Calculated properties

Within LAK + defect scattering theory, a substitutional Hf atom (HfW) in wolfram [Im-3m] (remark: spin-orbit coupling would change it) is found to have a residual resistivity increase per at.% of defects, dilute limit of 2.69 μΩ cm per at.%.

Within r2SCAN, a Zn atom (neighbours O at 1.78, 1.79 and 2.34 Å; nearest metal In at 2.96 Å; 2.69 Å from the defect) at an O vacancy (charge +1; the missing O was bonded to 2 In and 1 Zn; nearest metals In at 2.0 Å, In at 2.5 Å, Zn at 2.7 Å, Ga at 3.3 Å and In at 3.6 Å) in amorphous InGaZnO4 of low density (4.75 g/cm³) (remark: a learned potential made the glass; this form is never the stable one in HSE06) is found to have an integrated s spin density within the atom's PAW sphere of -0.007 electrons, a p-orbital spin population in the atom's PAW sphere of 0.008 electrons and a net spin of d character in the atom's projector augmented-wave sphere of 0.027 electrons.

the aqueous cleavage of the Si-O bond of SiF3-OSi(OH)3 (a cluster model of SiO2) by NH2O⁻ (3 further explicit waters, etchant at 1 mol/L, associative path) was studied in PBE0-D3(BJ)/SMD//B3LYP-D4 (remark: this method missed its lab check; in ωB97M-V/SMD it lies below a neighboring minimum, so is no barrier from that side), where its Gibbs energy of the Si–O bond-forming transition state (TS2) at 25 °C measured from the reactants at infinite separation equals -55.1 kJ/mol and its ΔG‡ for H transfer via TS3 measured from the separated reactants at 25 °C equals -60.5 kJ/mol.

the reaction Ti(CH3CH(CH2)CH3)I3* → Ti(CH3C(CH2)CH3)I3* + H* on Al-terminated γ-TiAl(110) was studied in harmonic transition-state theory on r2SCAN+rVV10//rev-vdW-DF2 (remark: the same calculation in rev-vdW-DF2 missed its lab check on barriers; the slab's lower magnetic state isn't used; further bonds break past the saddle), where its base-10 logarithm of the forward reaction rate constant in s⁻¹ at 200 °C equals 2.7, its base-10 logarithm of the forward reaction rate constant in s⁻¹ at 300 °C equals 4.5, its base-10 logarithm of the forward reaction rate constant in s⁻¹ at 400 °C equals 5.9 and its log10 of the reverse rate constant in s⁻¹ at 300 °C, per site at unit coverages equals 5.3.